Computed values

Hf2Zr2O in P4/mmm
functional: PBEsol
remark: without LO-TO splitting
highest phonon wavenumber at q = 0 (without LO–TO splitting): 477 1/cm

Ag2 La1 Lu1 O6 in #155
functional: SevenNet-l3i5 (machine-learned potential)
remark: without LO-TO splitting
highest phonon wavenumber at q = 0 (without LO–TO splitting): 512 1/cm

Cr1 N3 Ti2 in #139
functional: PBEsol
remark: without LO-TO splitting
highest phonon wavenumber at q = 0 (without LO–TO splitting): 644 1/cm

Be2 Bi1 Ge2 P3 in #5
functional: PBEsol
remark: without LO-TO splitting
highest phonon wavenumber at q = 0 (without LO–TO splitting): 597 1/cm

Al1 Cd1 In1 Se4 in #82
functional: SevenNet-0 (machine-learned potential)
remark: without LO-TO splitting
highest phonon wavenumber at q = 0 (without LO–TO splitting): 332 1/cm

Bi1 Hf1 O6 Sr2 in #2
functional: SevenNet-0 (machine-learned potential)
remark: without LO-TO splitting
highest phonon wavenumber at q = 0 (without LO–TO splitting): 691 1/cm

VCo3 in I4/mmm
functional: MACE-MPA-0 (machine-learned potential)
remark: without LO-TO splitting
highest phonon wavenumber at q = 0 (without LO–TO splitting): 226 1/cm

Cu1 Ti1 V1 in #65
functional: PBEsol
remark: without LO-TO splitting
highest phonon wavenumber at q = 0 (without LO–TO splitting): 324 1/cm

Ag8 In2 Pb1 Sb4 Sn1 in #65
functional: SevenNet-l3i5 (machine-learned potential)
remark: without LO-TO splitting
highest phonon wavenumber at q = 0 (without LO–TO splitting): 128 1/cm

Ag1 Co4 W3 in #156
functional: EAM (force field)
remark: without LO-TO splitting
highest phonon wavenumber at q = 0 (without LO–TO splitting): 270 1/cm

AgCd in Pm-3m, +1.5% biaxial strain in the (001) plane
functional: r2SCAN
remark: without LO-TO splitting
highest phonon wavenumber at q = 0 (without LO–TO splitting): 132 1/cm

Ir8Li3MgGe4 in I4/mmm
functional: PBEsol
remark: without LO-TO splitting
highest phonon wavenumber at q = 0 (without LO–TO splitting): 488 1/cm